When HfTiS4 (space group Imma) is calculated with WC (remark: doubtful: it includes the strain energy of another functional's geometry), the mixing energy relative to TiS2 and HfS2 in the Fd-3m structure is 12.27 meV atom⁻¹.